Within DFT-LDA, Zn substituting for Mg in MgPt2 (I41/amd) (1 in 8) (remark: doubtful: it includes the strain energy of another functional's geometry) is found to have a substitution energy E_sub of 0.8 eV.
The (110) surface of Ta5Cr (C2/m) (9.1 Å film) was studied in mBEEF (remark: doubtful), where its electronic density of states near the Fermi level (within about 0.2 eV) equals 1.066 states/eV per atom.
Ga(Zr) in Hf₂Zr₂VS₁₀ (C2/m) (1 out of 4) was studied in rVV10, where its substitution energy E_sub equals 3.6 eV.
Ge(Al) in HgGaAlTe₄ (I4̄) (1 out of 5) was studied in r2SCAN meta-GGA, where its lattice constant a equals 6.220 angstrom, its unit-cell parameter c equals 11.97 angstrom, its doped-site bond distance d_avg, averaged over the 4 nearest neighbours equals 2.759 angstrom and its lattice volume change on a per-atom basis equals 0.575 %.